Calculated properties

AM05 predicts that Sr2Ni4Mg3Zn3 intermetallic (Cmmm) (remark: doubtful: it includes the strain energy of another functional's geometry) has an excess enthalpy over a mechanical mixture of P6/mmm SrNi2Zn3 and P6/mmm SrNi2Mg3 of 13.12 meV/atom.